DFT results

We ran HSE on Mg4Te3S (Cm, monoclinic) and found that its shear modulus (Hill average) is 14.47 GPa, its Young's modulus (Hill average) is 38.80 GPa, its energy of mixing from MgTe and MgS in the P63mc structure is 41.10 meV/atom, its Poisson's ratio (Hill average) is 0.341, its longitudinal speed of sound in a polycrystal is 4.149 km/s and its transverse speed of sound in a polycrystal is 2.038 km/s.
When NpRh3 (R-3m, rhombohedral) is calculated with MACE-MPA-0 (machine-learned potential), the shear modulus (Hill average) is 68.71 GPa, the Young's modulus (Hill average) is 186.1 GPa, the elastic constant C11 is 290.5 GPa, the elastic constant C12 is 173.7 GPa, the elastic constant C44 is 76.61 GPa and the Poisson's ratio (Hill average) is 0.354.
We ran EAM (force field) on Ti4Co16CuNi3 (P-43m, cubic) and found that its shear modulus (Hill average) is 62.73 GPa, its Young's modulus (Hill average) is 165.9 GPa, its highest zone-centre vibration of the computed cell is 447.8 cm⁻¹, its energy of mixing from TiCo4Cu and TiCo4Ni in the F-43m structure is -0.033 meV/atom, its Poisson's ratio (Hill average) is 0.323 and its longitudinal speed of sound in a polycrystal is 5.611 km/s.
We ran PET-OMat-S (machine-learned potential) on Au4Ag2CdSn2 (Cm) and found that its shear modulus (Hill average) is 11.82 GPa, its Young's modulus (Hill average) is 33.60 GPa, its highest zone-centre vibration of the computed cell is 149.9 cm⁻¹, its Poisson's ratio (Hill average) is 0.421, its longitudinal speed of sound in a polycrystal is 2.661 km/s and its transverse speed of sound in a polycrystal is 0.985 km/s.
We ran GGA-PBEsol on YLuN2 (P-3m1) and found that its shear modulus (Hill average) is 138.8 GPa, its Young's modulus (Hill average) is 330.1 GPa, its elastic constant C11 is 359.2 GPa, its elastic constant C12 is 83.30 GPa and its elastic constant C13 is 86.79 GPa.
When Rh4Co6NiRu (P-1, triclinic) is calculated with SevenNet-l3i5 (machine-learned potential), the shear modulus (Hill average) is 80.55 GPa, the Young's modulus (Hill average) is 216.7 GPa, the highest zone-centre vibration of the computed cell is 291.2 cm⁻¹, the energy of mixing from Rh2Co3Ni and Rh2Co3Ru in the C2/m structure is -2.865 meV/atom, the Poisson's ratio (Hill average) is 0.345 and the longitudinal speed of sound in a polycrystal is 5.745 km/s.
We ran r²SCAN on TiGeO4 (I41/a) and found that its shear modulus (Hill average) is 58.78 GPa, its Young's modulus (Hill average) is 161.3 GPa, its elastic constant C11 is 481.7 GPa, its elastic constant C12 is 185.0 GPa, its elastic constant C13 is 124.3 GPa and its elastic constant C33 is 226.9 GPa.
When YbAgGe (P-62m, hexagonal) is calculated with r²SCAN, the shear modulus (Hill average) is 36.41 GPa, the Young's modulus (Hill average) is 94.16 GPa, the elastic constant C11 is 113.3 GPa, the elastic constant C12 is 48.81 GPa, the elastic constant C13 is 62.39 GPa and the elastic constant C33 is 109.0 GPa. In experiments on it, the C11 is 61.8 GPa (hexagonal, single crystal, 4.2 K, zero field, ultrasonic phase comparison) and the C33 is 39.7 GPa (hexagonal, single crystal, 4.2 K, zero field, ultrasonic phase comparison).
We ran MACE-MPA-0 (machine-learned potential) on Mg2TeO5 (C2/c, monoclinic) and found that its shear modulus (Hill average) is 63.30 GPa, its Young's modulus (Hill average) is 162.8 GPa and its Poisson's ratio (Hill average) is 0.286.
When Ca4Cu2SO5 (C2/m, monoclinic) is calculated with MACE-MPA-0 (machine-learned potential), the shear modulus (Hill average) is 44.83 GPa, the Young's modulus (Hill average) is 113.8 GPa, the highest zone-centre vibration of the computed cell is 504.3 cm⁻¹, the Poisson's ratio (Hill average) is 0.269, the longitudinal speed of sound in a polycrystal is 6.296 km/s and the transverse speed of sound in a polycrystal is 3.539 km/s.
When HfNb4MoN6 (R3) is calculated with PET-OMat-S (machine-learned potential), the shear modulus (Hill average) is 172.3 GPa, the Young's modulus (Hill average) is 437.7 GPa, the elastic constant C11 is 531.1 GPa, the elastic constant C12 is 215.1 GPa, the elastic constant C13 is 196.7 GPa and the elastic constant C33 is 581.8 GPa.
We ran MACE-MPA-0 (machine-learned potential) on K2AgAuSe2 (Amm2, orthorhombic) and found that its shear modulus (Hill average) is 13.60 GPa, its Young's modulus (Hill average) is 35.26 GPa, its Poisson's ratio (Hill average) is 0.296, its longitudinal speed of sound in a polycrystal is 3.008 km/s, its transverse speed of sound in a polycrystal is 1.619 km/s and its elastic Debye temperature is 175.4 K.
When Mn2Fe5Co (R3m) is calculated with PET-OMat-S (machine-learned potential), the shear modulus (Hill average) is 94.14 GPa, the Young's modulus (Hill average) is 213.9 GPa, the elastic constant C11 is 279.5 GPa, the elastic constant C12 is 30.43 GPa, the elastic constant C13 is -20.47 GPa and the elastic constant C33 is 343.6 GPa.
When Pb2CN2Cl2 (C2/m, monoclinic) is calculated with GGA-PBEsol, the shear modulus (Hill average) is 14.99 GPa, the Young's modulus (Hill average) is 40.22 GPa, the Poisson's ratio (Hill average) is 0.341, the longitudinal speed of sound in a polycrystal is 3.223 km/s, the transverse speed of sound in a polycrystal is 1.582 km/s and the elastic Debye temperature is 192.3 K.
When FrCs3H4O4 (P1, triclinic) is calculated with HSE, the shear modulus (Hill average) is 5.94 GPa, the Young's modulus (Hill average) is 15.28 GPa, the energy of mixing from FrHO and CsHO in the Cmc21 structure is 0.885 meV/atom, the Poisson's ratio (Hill average) is 0.285, the longitudinal speed of sound in a polycrystal is 2.025 km/s and the transverse speed of sound in a polycrystal is 1.110 km/s.
We ran MACE-MPA-0 (machine-learned potential) on Cd6Zn4Se2Te5S3 (Pm) and found that its shear modulus (Hill average) is 15.90 GPa, its Young's modulus (Hill average) is 42.29 GPa, its highest zone-centre vibration of the computed cell is 265.3 cm⁻¹, its energy of mixing from Cd3Zn2SeTe4 and Cd3Zn2SeS4 in the R3m structure is 27.64 meV/atom, its Poisson's ratio (Hill average) is 0.330 and its longitudinal speed of sound in a polycrystal is 3.476 km/s.
We ran GGA-PBEsol on V2OF4 (C2/c, monoclinic) and found that its shear modulus (Hill average) is 41.94 GPa, its Young's modulus (Hill average) is 107.5 GPa, its largest spin moment on one atom is 1.530 μB, its Poisson's ratio (Hill average) is 0.282, its longitudinal speed of sound in a polycrystal is 5.893 km/s and its transverse speed of sound in a polycrystal is 3.246 km/s.
When Cd2HgTe3 (Cmc21) is calculated with Stillinger-Weber (force field), the shear modulus (Hill average) is 17.98 GPa, the Young's modulus (Hill average) is 47.27 GPa, the energy of mixing from CdTe and HgTe in the P63mc structure is 0.009 meV/atom, the Poisson's ratio (Hill average) is 0.315, the longitudinal speed of sound in a polycrystal is 3.174 km/s and the transverse speed of sound in a polycrystal is 1.650 km/s.
When Nb5VMo6Si4 (C2, monoclinic) is calculated with PET-MAD-S 1.6 (machine-learned potential), the shear modulus (Hill average) is 117.1 GPa, the Young's modulus (Hill average) is 289.6 GPa, the highest zone-centre vibration of the computed cell is 331.7 cm⁻¹, the energy of mixing from V3Mo3Si2 and Nb3Mo3Si2 in the R32 structure is 12.04 meV/atom, the Poisson's ratio (Hill average) is 0.236 and the longitudinal speed of sound in a polycrystal is 6.427 km/s.
When Au3Zn (R-3m, rhombohedral) is calculated with PET-MAD-S 1.6 (machine-learned potential), the shear modulus (Hill average) is 20.25 GPa, the Young's modulus (Hill average) is 57.25 GPa, the elastic constant C11 is 128.0 GPa, the elastic constant C12 is 101.0 GPa, the elastic constant C13 is 91.99 GPa and the elastic constant C33 is 176.2 GPa.
When TiAu4 (I4/m, tetragonal) is calculated with GGA-PBEsol, the shear modulus (Hill average) is 50.78 GPa, the Young's modulus (Hill average) is 139.1 GPa, the elastic constant C11 is 226.6 GPa, the elastic constant C12 is 142.2 GPa, the elastic constant C13 is 163.9 GPa and the elastic constant C33 is 213.3 GPa.
When FePdAl2 (P4/mmm) is calculated with SevenNet-l3i5 (machine-learned potential), the shear modulus (Hill average) is 77.43 GPa, the Young's modulus (Hill average) is 208.7 GPa, the elastic constant C11 is 320.2 GPa, the elastic constant C12 is 179.8 GPa, the elastic constant C13 is 195.8 GPa and the elastic constant C33 is 274.1 GPa.
We ran PET-OMat-S (machine-learned potential) on ZrTiCo2Ge2 (Pmn21) and found that its shear modulus (Hill average) is 76.45 GPa, its Young's modulus (Hill average) is 196.7 GPa, its highest zone-centre vibration of the computed cell is 295.5 cm⁻¹, its energy of mixing from ZrCoGe and TiCoGe in the Pnma structure is 13.62 meV/atom, its Poisson's ratio (Hill average) is 0.286 and its longitudinal speed of sound in a polycrystal is 5.824 km/s.
When Ga2SiS (I-42d, tetragonal) is calculated with GGA-PBEsol, the shear modulus (Hill average) is 37.01 GPa, the Young's modulus (Hill average) is 93.72 GPa, the elastic constant C11 is 98.48 GPa, the elastic constant C12 is 54.00 GPa and the elastic constant C13 is 48.29 GPa.